DFT results

1. rock-salt BaSe: DFT (PBEsol) highest phonon frequency as q → 0 including the nonanalytic term 169 cm^-1, zone-centre longitudinal optic mode frequency 169 cm^-1; vs experiment: zone-centre LO phonon 156 cm⁻¹
2. lithium fluoride (LiF) (Fm-3m): revPBE+D3 highest phonon frequency as q → 0 including the nonanalytic term 653 cm^-1, zone-centre longitudinal optic mode frequency 653 cm^-1; vs experiment: zone-centre LO phonon 663 cm⁻¹ (rock-salt, far-IR reflectance)
3. gamma-CuI (F-43m): BLYP highest phonon frequency as q → 0 including the nonanalytic term 120 cm^-1, zone-centre longitudinal optic mode frequency 120 cm^-1; vs experiment: zone-centre LO phonon 18.7 meV (zincblende, 4 K)
4. rock-salt CaS (Fm-3m): r2SCAN0 highest phonon frequency as q → 0 including the nonanalytic term 358 cm^-1, zone-centre longitudinal optic mode frequency 358 cm^-1; vs experiment: zone-centre LO phonon 342 cm⁻¹